First-principles data

PBEsol ΔSCF on r²SCAN+rVV10 geometries run on amorphous HfO2 with 6.7 F per nm², surface Hf atom (bonded to 6 O, and to F of the adsorbate; 3.7 Å below the adsorbate-free surface's top heavy atom) beside intact adsorbed SiF4, coverage 0.84 per nm² (remark: its lab check passed, but had no case like this; one small patch, and a learned potential made the glass; the surface is metastable, as it has a lower form; its calibration, in a metal, may not carry over; a bond of the surface opens; less sure for a transition metal in a compound) finished: BE(Hf 4f7/2) relative to E_vac of the surface prior to adsorption (single-line experimental calibration) = 21.93 eV